According to r2SCAN meta-GGA, Ag2HgSiTe4 in Pmn21, #31 has an electron effective mass of 0.06 m_0.
At the DFT (PBEsol) level, Y2Lu2O in P4/mmm shows an out-of-plane (c-axis) ρλ product of 12.86 10⁻¹⁶ Ω m².